Bi2Sb2Ga2Te9, isolated sheet by hybrid DFT (HSE06) => electron affinity 4.10 eV